Simulation summary

AgC₂N₃ (space group P3₁21) by r2SCAN+rVV10 shifted to the HSE06 gap → ordinary-ray index of refraction at a wavelength of 589 nm 1.79, c-axis refractive index at 589 nm 2.51
Na2CrSe3 (space group C2/m) by r²SCAN → product of resistivity and electron mean free path along the least favourable axis 139 ×10⁻¹⁶ Ω m², charge-current spin polarization P_j 30 %
Pd12Zn3As (space group P4/mmm) by r²SCAN → unscreened intraband plasma energy 3.87 eV, smallest eigenvalue of the unscreened plasma frequency tensor 3.15 eV, LSPR quality factor −ε′/ε″ (λ = 633 nm) 0.38, solar absorptance of an opaque sample 34 %, visible light transmittance of a 10 nm film 20 %, width of the photon-energy range with hyperbolic dispersion 0.00 eV
ordered Zn₇Ga₀.₅Al₀.₅ (space group P4/mmm) by r²SCAN → 3p-projected electron count per Al site in the occupied bands 3.4, occupied Al 3p band center relative to the Fermi level -4.18 eV
PdCoZr₄ (space group P4/mcc) by r²SCAN → interband ε_2 averaged over 800–2500 nm 59
ordered AgGa₀.₂₅Al₀.₇₅ (space group C2/m) by r²SCAN → ⟨V_Bader⟩(Ag) 19.3 Å^3, ⟨V_Bader⟩(Ga) 16.9 Å^3, ⟨V_Bader⟩(Al) 12.8 Å^3
ZnIr₂Y₂ (space group C2/c) by r²SCAN → C11 177 GPa, C12 79.3 GPa, C13 95.7 GPa, C22 176 GPa, C23 84.7 GPa, C33 162 GPa
In2SnBi (space group P4/mmm) by r2SCAN+rVV10 → product of resistivity and electron mean free path along the least favourable axis 9.62 ×10⁻¹⁶ Ω m²